Simulation summary

crystal & system & method & remark & result \\
\hline
amorphous Si3N4 surface with 4.3 NH2 nm⁻² and 4.3 NH nm⁻² & reaction [C11H19O2]* + HfCl4 → Cl* + [C11H19O2]HfCl3 at a full inhibitor layer of 2,2,6,6-tetramethyl-3,5-heptanedione (enol) (bound by Hthd + NH2* → C11H19O2* + NH3; 1.7 per nm²), less one molecule per cell,, 1.16 nm² cell & r2SCAN+rVV10 & one patch of a glass that a learned potential made; the reference layer relaxed to a lower form; the slab has a lower form & reacting Hf-O distance at the transition state 4.04 Å; reacting Cl-Si distance at the transition state 2.76 Å; reacting Hf-Cl distance at the transition state 4.00 Å; reacting O-Si distance at the transition state 1.79 Å \\
bare Cu(111) & reaction [CHO2]* + HfCp(NMe2)3 → NMe2* + [CHO2]Hf(C5H5)(NMe2)2* (HfCp(NMe2)3 = (cyclopentadienyl)tris(dimethylamido)hafnium) at a full inhibitor layer of HCOOH (bound by HCOOH → CHO2* + ½ H2; 6.7 per nm²), less one molecule per cell,, 1.48 nm² cell & r2SCAN+rVV10 & an unconfirmed saddle & reacting Hf-O distance at the transition state 2.06 Å; reacting Hf-N distance at the transition state 3.33 Å; reacting N-Cu distance at the transition state 1.98 Å \\